Task: estimate the r2SCAN+rVV10 result for vacancy-ordered double perovskite cesium hexaiodozirconate (element: Cs).
Answer: vdW-corrected r2SCAN ω_min over optical modes at Γ and cell-doubling modes 17 1/cm

Q: What does DFT-r2SCAN give for hexagonal AlTc3 (#194)?
A: The formation enthalpy is -0.10 eV per atom.

Q: What does DFT-r2SCAN give for tetragonal Ga4GeS4 (#82)?
A: The formation enthalpy is -0.66 eV per atom.

Task: estimate the DFT-PBEsol result for monoclinic Al2Ge3Mg (#10).
Answer: density 4.62 g/cm³ and D(EF) 0.40 per eV per atom